Computed values

- self-trapped holes (a peroxide at charge +2) in amorphous In-Zn oxide (In:Zn = 5:1), EF at the bottom of the conduction band, pristine film as reference: DD-PBE0 (remark: a learned potential made the glass; not checked against measurements, and a related check on crystals missed) site-to-site scatter (1σ) in formation energy at the VBM, charge +2 0.53 eV